Relaxed structures from a DFT study of SiH4 adsorbed on Si-terminated Mo3Si(110) precovered with 17.7 Si per nm²

They can include metastable forms and reference structures, such as a clean host or a free molecule. Learned potentials proposed many of the starting structures, and made any amorphous part.

A slab (H4Mo48Si49), relaxed in rev-vdW-DF2 with the first 32 atoms held:
101
Lattice="11.9807 0 0 -3.9936 11.2955 0 0 0 25" pbc="T T F"
Si 5.99 0 6
Si 9.984 1.412 6
Si 1.997 2.824 6
Si 5.99 4.236 6
Si -1.997 5.648 6
Si 1.997 7.06 6
Si 5.99 8.472 6
Si -1.997 9.884 6
Mo 0.499 0.706 6.865
Mo 3.494 0.706 6.865
Mo -0.499 3.53 6.865
Mo 8.486 3.53 6.865
Mo 4.493 6.354 6.865
Mo 7.488 6.354 6.865
Mo 0.499 9.178 6.865
Mo 3.494 9.178 6.865
Mo 7.987 0.706 7.729
Mo 5.99 2.118 7.729
Mo 3.994 3.53 7.729
Mo 1.997 4.942 7.729
Mo 0 6.354 7.729
Mo -1.997 7.766 7.729
Mo 7.987 9.178 7.729
Mo 5.99 10.589 7.729
Mo 1.498 2.118 8.594
Mo 10.483 2.118 8.594
Mo 6.489 4.942 8.594
Mo 9.485 4.942 8.594
Mo 2.496 7.766 8.594
Mo 5.491 7.766 8.594
Mo -1.498 10.589 8.594
Mo 1.498 10.589 8.594
Si 0.007 8.49 9.45
Si 3.99 9.859 9.446
Si 0.004 0.011 9.469
Si 3.973 1.398 9.462
Si 7.998 2.841 9.464
Si -0.002 4.229 9.452
Si 4.011 5.655 9.46
Si 7.969 7.043 9.47
Mo 6.527 0.749 10.284
Mo 9.461 0.659 10.297
Mo 5.465 3.476 10.286
Mo 2.532 3.575 10.303
Mo 1.472 6.301 10.291
Mo -1.467 6.416 10.285
Mo -2.554 9.138 10.293
Mo 6.522 9.21 10.319
Mo 1.972 0.695 11.207
Mo 0.003 2.14 11.175
Mo 10.004 3.555 11.159
Mo 7.996 4.947 11.202
Mo 5.996 6.345 11.226
Mo 3.979 7.728 11.181
Mo 1.993 9.176 11.156
Mo 0.001 10.6 11.175
Mo -0.458 7.836 12.095
Mo 4.442 10.437 12.095
Mo 4.412 2.053 12.169
Mo 7.59 2.141 12.177
Mo 0.484 4.882 12.176
Mo 3.54 5.027 12.171
Mo 8.428 7.745 12.198
Mo 7.522 10.686 12.232
Si 6.076 0.111 12.711
Si 9.934 1.293 12.738
Si 2.021 2.923 12.742
Si 5.914 4.096 12.716
Si -1.907 5.759 12.656
Si 1.868 7.039 12.688
Si -1.984 9.764 12.674
Si 6.049 8.505 12.756
Si 0.763 9.584 13.475
Si 3.256 0.436 13.585
Si 0.573 1.151 13.637
Si -0.895 3.207 13.579
Si 7.295 5.873 13.591
Si 3.275 8.863 13.573
Si 8.689 3.796 13.662
Si 4.84 6.53 13.673
Si 8.048 0.551 14.318
Si 5.976 2.124 14.356
Si 3.857 3.528 14.397
Si 2.205 5.39 14.386
Si 5.921 10.399 14.356
Si 8.414 9.692 14.451
Si -1.567 6.465 14.848
Si 0.15 4.58 15.144
Si 8.145 7.456 15.097
Si -0.13 8.256 15.134
Si 1.718 2.529 15.326
Si 6.011 4.385 15.322
Si 1.938 11.148 15.292
Si 2.282 7.65 15.423
Si 5.68 8.104 15.367
Si -1.411 10.399 15.477
H 9.038 2.679 16.465
H 11.071 1.336 16.567
Si 9.882 1.808 17.341
H 9.082 0.632 17.79
H 10.341 2.594 18.524

A slab (H4Mo48Si49), relaxed in rev-vdW-DF2 with the first 32 atoms held:
101
Lattice="11.9807 0 0 -3.9936 11.2955 0 0 0 25" pbc="T T F"
Si 5.99 0 6
Si 9.984 1.412 6
Si 1.997 2.824 6
Si 5.99 4.236 6
Si -1.997 5.648 6
Si 1.997 7.06 6
Si 5.99 8.472 6
Si -1.997 9.884 6
Mo 0.499 0.706 6.865
Mo 3.494 0.706 6.865
Mo -0.499 3.53 6.865
Mo 8.486 3.53 6.865
Mo 4.493 6.354 6.865
Mo 7.488 6.354 6.865
Mo 0.499 9.178 6.865
Mo 3.494 9.178 6.865
Mo 7.987 0.706 7.729
Mo 5.99 2.118 7.729
Mo 3.994 3.53 7.729
Mo 1.997 4.942 7.729
Mo 0 6.354 7.729
Mo -1.997 7.766 7.729
Mo 7.987 9.178 7.729
Mo 5.99 10.589 7.729
Mo 1.498 2.118 8.594
Mo 10.483 2.118 8.594
Mo 6.489 4.942 8.594
Mo 9.485 4.942 8.594
Mo 2.496 7.766 8.594
Mo 5.491 7.766 8.594
Mo -1.498 10.589 8.594
Mo 1.498 10.589 8.594
Si 0.007 8.49 9.45
Si 3.99 9.859 9.446
Si 0.004 0.011 9.469
Si 3.973 1.398 9.462
Si 7.998 2.841 9.464
Si -0.002 4.229 9.452
Si 4.011 5.655 9.46
Si 7.968 7.043 9.47
Mo 6.527 0.749 10.284
Mo 9.461 0.659 10.297
Mo 5.465 3.476 10.286
Mo 2.532 3.575 10.304
Mo 1.472 6.301 10.291
Mo -1.467 6.416 10.285
Mo -2.554 9.138 10.293
Mo 6.522 9.21 10.319
Mo 1.972 0.695 11.207
Mo 0.003 2.14 11.175
Mo 10.004 3.555 11.159
Mo 7.996 4.947 11.202
Mo 5.995 6.345 11.226
Mo 3.979 7.728 11.181
Mo 1.993 9.176 11.156
Mo 0 10.6 11.175
Mo -0.458 7.836 12.095
Mo 4.442 10.437 12.095
Mo 4.412 2.053 12.168
Mo 7.59 2.141 12.177
Mo 0.484 4.882 12.176
Mo 3.54 5.027 12.171
Mo 8.428 7.745 12.198
Mo 7.522 10.686 12.232
Si 6.075 0.111 12.71
Si 9.934 1.293 12.738
Si 2.021 2.923 12.742
Si 5.914 4.096 12.716
Si -1.907 5.759 12.656
Si 1.868 7.039 12.688
Si -1.984 9.764 12.674
Si 6.049 8.505 12.756
Si 0.763 9.584 13.475
Si 3.256 0.435 13.585
Si 0.573 1.151 13.637
Si -0.895 3.207 13.579
Si 7.295 5.874 13.591
Si 3.275 8.863 13.573
Si 8.689 3.797 13.662
Si 4.84 6.53 13.674
Si 8.047 0.55 14.317
Si 5.977 2.124 14.356
Si 3.856 3.528 14.397
Si 2.204 5.39 14.386
Si 5.921 10.399 14.356
Si 8.414 9.693 14.452
Si -1.566 6.465 14.848
Si 0.15 4.579 15.144
Si 8.146 7.457 15.097
Si -0.13 8.257 15.135
Si 1.718 2.528 15.326
Si 6.011 4.385 15.322
Si 1.938 11.148 15.292
Si 2.283 7.649 15.422
Si 5.681 8.104 15.367
Si -1.411 10.4 15.477
H 9.043 2.668 16.459
H 11.066 1.313 16.572
Si 9.873 1.786 17.338
H 9.061 0.612 17.771
H 10.326 2.561 18.53

A slab (H4Mo48Si49), relaxed in rev-vdW-DF2 with the first 32 atoms held:
101
Lattice="11.9807 0 0 -3.9936 11.2955 0 0 0 25" pbc="T T F"
Si 5.99 0 6
Si 9.984 1.412 6
Si 1.997 2.824 6
Si 5.99 4.236 6
Si -1.997 5.648 6
Si 1.997 7.06 6
Si 5.99 8.472 6
Si -1.997 9.884 6
Mo 0.499 0.706 6.865
Mo 3.494 0.706 6.865
Mo -0.499 3.53 6.865
Mo 8.486 3.53 6.865
Mo 4.493 6.354 6.865
Mo 7.488 6.354 6.865
Mo 0.499 9.178 6.865
Mo 3.494 9.178 6.865
Mo 7.987 0.706 7.729
Mo 5.99 2.118 7.729
Mo 3.994 3.53 7.729
Mo 1.997 4.942 7.729
Mo 0 6.354 7.729
Mo -1.997 7.766 7.729
Mo 7.987 9.178 7.729
Mo 5.99 10.589 7.729
Mo 1.498 2.118 8.594
Mo 10.483 2.118 8.594
Mo 6.489 4.942 8.594
Mo 9.485 4.942 8.594
Mo 2.496 7.766 8.594
Mo 5.491 7.766 8.594
Mo -1.498 10.589 8.594
Mo 1.498 10.589 8.594
Si 0.007 8.49 9.45
Si 3.99 9.859 9.446
Si 0.004 0.011 9.469
Si 3.973 1.398 9.462
Si 7.998 2.841 9.464
Si -0.002 4.229 9.452
Si 4.011 5.655 9.46
Si 7.969 7.043 9.47
Mo 6.527 0.749 10.284
Mo 9.461 0.659 10.297
Mo 5.465 3.476 10.286
Mo 2.532 3.574 10.304
Mo 1.472 6.3 10.291
Mo -1.467 6.416 10.284
Mo -2.554 9.138 10.293
Mo 6.522 9.21 10.319
Mo 1.972 0.695 11.207
Mo 0.003 2.14 11.175
Mo 10.004 3.555 11.159
Mo 7.996 4.947 11.202
Mo 5.995 6.345 11.226
Mo 3.979 7.728 11.181
Mo 1.993 9.176 11.156
Mo 0 10.6 11.174
Mo -0.458 7.836 12.094
Mo 4.442 10.437 12.095
Mo 4.412 2.053 12.169
Mo 7.59 2.141 12.177
Mo 0.484 4.882 12.175
Mo 3.54 5.027 12.171
Mo 8.428 7.745 12.198
Mo 7.522 10.686 12.232
Si 6.076 0.111 12.711
Si 9.935 1.293 12.738
Si 2.021 2.923 12.743
Si 5.914 4.096 12.716
Si -1.907 5.76 12.656
Si 1.868 7.039 12.688
Si -1.984 9.764 12.674
Si 6.049 8.505 12.756
Si 0.763 9.584 13.475
Si 3.256 0.435 13.585
Si 0.573 1.151 13.637
Si -0.895 3.207 13.579
Si 7.295 5.874 13.591
Si 3.275 8.863 13.573
Si 8.689 3.796 13.662
Si 4.84 6.53 13.673
Si 8.048 0.551 14.318
Si 5.977 2.125 14.357
Si 3.856 3.528 14.398
Si 2.205 5.391 14.386
Si 5.921 10.398 14.356
Si 8.415 9.693 14.452
Si -1.566 6.464 14.848
Si 0.151 4.579 15.144
Si 8.145 7.456 15.097
Si -0.13 8.256 15.133
Si 1.718 2.528 15.326
Si 6.01 4.386 15.322
Si 1.939 11.148 15.293
Si 2.282 7.651 15.423
Si 5.681 8.104 15.366
Si -1.41 10.399 15.477
H 9.047 2.673 16.461
H 11.074 1.323 16.568
Si 9.883 1.794 17.338
H 9.076 0.62 17.777
H 10.339 2.573 18.526

A slab (H4Mo48Si49), relaxed in rev-vdW-DF2 with the first 32 atoms held:
101
Lattice="11.9807 0 0 -3.9936 11.2955 0 0 0 25" pbc="T T F"
Si 5.99 0 6
Si 9.984 1.412 6
Si 1.997 2.824 6
Si 5.99 4.236 6
Si -1.997 5.648 6
Si 1.997 7.06 6
Si 5.99 8.472 6
Si -1.997 9.884 6
Mo 0.499 0.706 6.865
Mo 3.494 0.706 6.865
Mo -0.499 3.53 6.865
Mo 8.486 3.53 6.865
Mo 4.493 6.354 6.865
Mo 7.488 6.354 6.865
Mo 0.499 9.178 6.865
Mo 3.494 9.178 6.865
Mo 7.987 0.706 7.729
Mo 5.99 2.118 7.729
Mo 3.994 3.53 7.729
Mo 1.997 4.942 7.729
Mo 0 6.354 7.729
Mo -1.997 7.766 7.729
Mo 7.987 9.178 7.729
Mo 5.99 10.589 7.729
Mo 1.498 2.118 8.594
Mo 10.483 2.118 8.594
Mo 6.489 4.942 8.594
Mo 9.485 4.942 8.594
Mo 2.496 7.766 8.594
Mo 5.491 7.766 8.594
Mo -1.498 10.589 8.594
Mo 1.498 10.589 8.594
Si 0.007 8.49 9.45
Si 3.99 9.859 9.446
Si 0.004 0.011 9.469
Si 3.973 1.398 9.462
Si 7.998 2.841 9.464
Si -0.002 4.229 9.452
Si 4.011 5.655 9.46
Si 7.969 7.043 9.47
Mo 6.527 0.749 10.284
Mo 9.461 0.659 10.297
Mo 5.465 3.476 10.286
Mo 2.532 3.574 10.304
Mo 1.472 6.3 10.291
Mo -1.467 6.416 10.285
Mo -2.554 9.138 10.293
Mo 6.522 9.21 10.319
Mo 1.972 0.695 11.207
Mo 0.003 2.14 11.175
Mo 10.004 3.555 11.159
Mo 7.996 4.947 11.202
Mo 5.995 6.345 11.226
Mo 3.979 7.728 11.181
Mo 1.993 9.176 11.156
Mo 0.001 10.6 11.175
Mo -0.458 7.836 12.095
Mo 4.442 10.437 12.095
Mo 4.412 2.052 12.169
Mo 7.59 2.141 12.177
Mo 0.484 4.882 12.176
Mo 3.54 5.027 12.171
Mo 8.428 7.745 12.198
Mo 7.522 10.686 12.232
Si 6.076 0.111 12.71
Si 9.935 1.292 12.738
Si 2.021 2.923 12.742
Si 5.914 4.096 12.716
Si -1.907 5.759 12.656
Si 1.868 7.039 12.688
Si -1.984 9.764 12.674
Si 6.049 8.505 12.756
Si 0.763 9.584 13.475
Si 3.257 0.435 13.585
Si 0.573 1.151 13.637
Si -0.895 3.207 13.579
Si 7.295 5.873 13.591
Si 3.275 8.863 13.573
Si 8.689 3.796 13.662
Si 4.84 6.529 13.674
Si 8.047 0.55 14.318
Si 5.977 2.125 14.357
Si 3.856 3.528 14.397
Si 2.204 5.39 14.386
Si 5.921 10.398 14.356
Si 8.414 9.693 14.452
Si -1.567 6.464 14.848
Si 0.15 4.578 15.145
Si 8.145 7.457 15.097
Si -0.13 8.256 15.134
Si 1.719 2.528 15.326
Si 6.01 4.386 15.322
Si 1.938 11.148 15.292
Si 2.282 7.649 15.422
Si 5.681 8.104 15.367
Si -1.41 10.399 15.477
H 9.034 2.677 16.463
H 11.063 1.33 16.559
Si 9.876 1.801 17.335
H 9.073 0.625 17.78
H 10.337 2.581 18.52
